| crystal | space group | case | functional | remark | ⟨σ∥⟩ (tension positive) [GPa] |
|---|---|---|---|---|---|
| AlGa2O6Sc | #146 | (0001)-plane biaxial strain: -3% | DFT-PBE | - | -13.97 |
| Au2In6Sn | #164 | (0001)-plane biaxial strain: -2.4% | DFT-PBEsol | - | -2.507 |
| Pb3Sr | #221 | (001)-plane biaxial strain: -3% | DFT-r2SCAN | - | -2.070 |
| AuCu5I6 | #156 | (11-20)-plane biaxial strain: +2% | DFT-PBEsol | - | 1.340 |
| AuCuSn8 | #21 | (001)-plane biaxial strain: +1% | DFT-PBE | doubtful | 0.952 |
| MoWO6 | P4mm | +2.25% biaxial strain in the (001) plane, other dimensions held | DFT-r2SCAN | - | 10.75 |
| BaHf2O6Sr | #225 | (001)-plane biaxial strain: -2.4% | DFT-r2SCAN | - | -11.18 |
| Co2CuNi2 | #160 | +1.5% biaxial strain parallel to (0001), zero out-of-plane strain | DFT (LDA) | doubtful | 8.268 |
| CdPTe3 | #12 | (001)-plane biaxial strain: -3% | PBE+D3(BJ) | - | -2.489 |
| Ge3Si | Cm | -3% biaxial strain in the (001) plane | DFT-PBEsol | - | -5.105 |
| MoTe4W | #187 | (0001)-plane biaxial strain: -1.5% | rev-vdW-DF2 | - | -2.413 |
| CoV3 | #223 | +1.6% biaxial strain parallel to (001), zero out-of-plane strain | DFT-PBEsol | - | 8.274 |
| Cu | - | (001)-plane biaxial strain: +0.8% | DFT-PBE | doubtful | 0.870 |
| GeN4Si2 | #11 | +1.6% biaxial strain parallel to (001), zero out-of-plane strain | DFT-PBE | - | 7.585 |
| α-OSn | #129 | +2% biaxial strain parallel to (001), zero out-of-plane strain | r2SCAN+D3(BJ) | - | 3.752 |
| Ag3Cu2In | #187 | (0001)-plane biaxial strain: -1.5% | DFT-PBE | - | -2.701 |
| Hf2TiSiO8 | Cmm2 | +2% biaxial strain in the (100) plane | DFT-PBE | - | 10.10 |
| La2MgNi2 | #127 | (001)-plane biaxial strain: +1% | DFT-PBEsol | - | 0.677 |
| Te11Se | C2 | +2% biaxial strain in the (001) plane, other dimensions held | DFT-PBEsol | - | 1.742 |
| MoPd2NiGe2 | P-4m2 | -2.4% biaxial strain in the (100) plane, other dimensions held | DFT-r2SCAN | - | -10.24 |
| MoO9W2 | #65 | (010)-plane biaxial strain: -1.5% | DFT-PBEsol | - | -7.881 |
| As5Ga8In2Sb5 | #8 | +2% biaxial strain parallel to (001), zero out-of-plane strain | DFT-PBEsol | - | 2.356 |
| SSe3Sn4 | #221 | (111)-plane biaxial strain: +3.6% | DFT-PBE | - | 2.431 |
| CdKSb | #129 | (001)-plane biaxial strain: +2% | WC | - | 1.054 |